Formula	Symmetry	Method	MLIP-relaxed volume [Å^3/atom]	MLIP formation energy (MLIP-relaxed structures) [eV/atom]	Machine-learned force field energy above the hull of competing phases at MLFF-optimised geometries [meV atom⁻¹]
orthorhombic As₂Cu₂Zr	Cmcm, orthorhombic	the learned potential PET-MAD, at its own relaxed structure and not DFT's	15.75	-0.555	34
tetragonal SeSiTa	P4/nmm, tetragonal	the learned potential PET-MAD, at its own relaxed structure and not DFT's	18.52	-0.671	25